Calculated properties

At the LAK level, monoclinic WVSiGe3 (Cm, no. 8) (remark: doubtful: it includes the strain energy of another functional's geometry) shows a ΔEf of 0.03 eV/atom.